DFT results

Q: What does PET-MAD-S 1.6 (machine-learned potential) give for ordered PdTe0.5Se0.5S [P1, no. 1] (P1-type order, 67% pairs of dissimilar atoms) (remark: doubtful: it relaxed to a cell whose proportions differ from the given one's by over 8%)?
A: The E − E(P21 ordering) is -1.768 meV/atom.